monoclinic HfO2 (P21/c), Mg on Hf's site next to Ta on Hf's site, charge -2, spin 1/2, about C1 symmetry, nucleus: O with 1 Hf at 1.97 Å, 1 Ta at 1.99 Å and 1 Mg at 2.15 Å, 1.99 Å from the atom with the most spin / r²SCAN on HSE06 geometries (remark: in a test radical the isotropic part was over 25% off the all-electron value) / ¹⁷O A_iso: 1.25 MHz / ¹⁷O anisotropic HFCC A_aniso (A∥ = A_iso + 2A_aniso): -3.22 MHz
sapphire (Al2O3), complex of a substitutional Zr impurity at the Al site and a substitutional Zr impurity at the Al site, charge -1, spin 1/2, about Ci symmetry, nucleus: Al with 6 O at 1.85 to 2.00 Å, 2.91 Å from the atom with the most spin, mean of 2 alike / r²SCAN on HSE06 geometries / ²⁷Al quadrupolar coupling constant: 2.55 MHz / site spin magnetisation (Voronoi-cell integration): 0.003 electrons
V_O defect in the interface region of SiO2 on Si(001), 2-coordinated site (all Si) in amorphous SiO2, 3.1 Å away from interface 2 / HISS (remark: one site in one model; the carrier is trapped on other atoms nearby; its rebonding leaves an atom further out short of a bond; the defect moves or rebonds away from this site; not converged with the cell's size; the same calculation in HSE06 missed its lab check) / Hubbard U of the defect level, U_eff, with q = +1 as the middle charge state: -0.61 eV
atomic O adsorbed on Ir(111) precovered with 1.9 (Cp) per nm², 1.61 nm² cell / rev-vdW-DF2 (remark: the layer has a lower arrangement that the search missed) / nearest surface Ir distance from adsorbate O: 2.05 angstrom
Ag (Fm-3m), La on Ag's site at the coherent twin boundary on (111), relative to its site in the bulk / r²SCAN (VASP) (remark: not checked against measurements) / relative energy of the site with local hexagonal stacking at a distance of 0.0 Å from the middle of the fault: -0.023 eV / E_seg (cubic stacking, 2.4 Å from the fault midplane): -0.024 eV / E_seg (cubic stacking, 4.8 Å from the fault midplane): 0.002 eV
GaN(0001), with NH2 on three in four of the top Ga atoms and NH3 on the rest, etch step *Ga + *NH2 + HCl(g) → *Ga-Cl + NH3(g) (HCl turning NH2 into NH3), 1.05 nm² cell / RPBE//r²SCAN+rVV10 (remark: not checked against measurements; the polar slab has an unscreened field) / reaction energy ΔE = E(separated products) − E(separated reactants), best site found: -1.27 eV / energy of the adsorbed products relative to the separated reactants, before desorption: -0.44 eV
Si0.5Ge0.5(100)-(2×1) with one H on each dimer atom, then O added at 0.8 per nm², recoil ejection of SiHO from the surface, kick along the outward normal to the group SiHO as a whole with ligands that it shared with its neighbours, which has 1 Si-Si, 1 Si-Ge and 1 O-Si bonds to the surface and whose Si lies 1.38 Å below the highest atom, 1.22 nm² cell at 0 K, one trajectory after a recoil of 10.59 eV / r²SCAN molecular dynamics / max atomic displacement (slab atoms, at the time of SiHO escape): 1.02 angstrom
4H-SiC (P6_3mc), substitutional S impurity at the C site, 4H polytype, charge +2, C3v symmetry, atom: the defect's S, with 4 Si as neighbours / RPBE at r²SCAN's lattice / highest local vibrational mode (LVM) frequency with only this atom allowed to move: 406 cm⁻¹
silicon-rich amorphous SiN:H containing 13 at.% hydrogen (modeled as Si52N56H16), reaction Si-Si + HCl → Si-Cl + H-Si of one molecule with one Si-Si bond, at one representative 2.28 Å bond, attacked Si coordinated to 2 N and 2 Si, leaving Si coordinated to 2 N and 2 Si at 86°, 102° and 119° to that bond / PBE0-D3(BJ) on r²SCAN+rVV10 geometries (remark: not checked against measurements; the glass is a bond-switching model) / initial-state energy (molecule next to the bond) referenced to the free gas and the bare glass: 0.18 eV
acetylacetone (enol) adsorbed on α-quartz SiO2(10-10) with 7.6 vicinal silanols per nm², non-dissociative adsorption, θ = 0.76 nm⁻² / RPBE-D3//r²SCAN+rVV10 (remark: the same calculation in r2SCAN+rVV10 missed its lab check) / adsorption energy E_ads (negative = exothermic): -0.65 eV
aqueous oxidation of the Si-Si bond of SiF3-SiH2BH3⁻ (a cluster model of boron-doped silicon) by peracetic acid, reactants plus 3 explicit H2O, etchant conc. 1 M, multistep oxidative route / ωB97M-V/C-PCM//B3LYP-D4 (remark: this method missed its lab check; in ωB97M-V/SMD it lies below a neighboring minimum, so is no barrier from that side) / G_rel of the Si–O bond-forming, H-transfer transition state TS1 (25 °C, zero at separated reactants): 57.0 kJ mol⁻¹
vapor-phase ligand metathesis of MoH2Cl2 with BH3 giving MoH3Cl and BH2Cl / transition-state theory with Eckart tunneling on r²SCAN-D4//ωB97X-D3(BJ) (remark: not checked against measurements; in ωB97M-V at 300 °C it's limited by the products' separation, so only an upper bound; overstated, as the saddle lies below the reactants; the pair may be trapped as a complex) / log10 rate constant (cm3 molecule-1 s-1, 100 °C, high-P limit): -16.4 / log10 rate constant (cm3 molecule-1 s-1, 200 °C, high-P limit): -14.8 / log10 rate constant (cm3 molecule-1 s-1, 300 °C, high-P limit): -13.8 / log10 rate constant (cm3 molecule-1 s-1, 400 °C, high-P limit): -13.0
m-ZrO2, complex of a substitutional Ge impurity at the Zr site and a substitutional Ge impurity at the Zr site, charge +1, spin 1/2, about Ci symmetry, nucleus: Ge with 5 O at 1.82 to 1.96 Å, part of the defect, 1.85 Å from the atom with the most spin, mean of 2 alike / PBEsol on HSE06 geometries (remark: the isotropic part lacks core polarization) / isotropic hyperfine coupling A_iso of the ⁷³Ge nucleus: 11.1 MHz / ⁷³Ge axial hyperfine parameter b (defined by A∥ = a + 2b): 0.18 MHz
gas-phase dissociation Cr(CO)4(PMe3) → Cr(CO)4 + PMe3 / PBE0-D3(BJ)//ωB97X-D3(BJ) (remark: not checked against measurements) / energy required to break the bond at T = 0 K: 2.03 eV
amorphous In2O3, O atom (bonded to 4 In at 2.13 to 2.27 Å), pristine, quenched model 5 / DFT-r2SCAN (remark: such values missed their lab check; a learned potential made the glass) / ¹⁷O C_Q: 1.72 MHz / η_Q: 0.71
Mo2C (Pbcn), Pt diffusion by exchange with a vacancy, substituting for Mo, with an Mo vacancy partner, cell setting a < c < b / optB86b-vdW on r²SCAN geometries (remark: the same calculation in r2SCAN missed its lab check) / activation energy for diffusion with a frozen-in vacancy concentration: 2.30 eV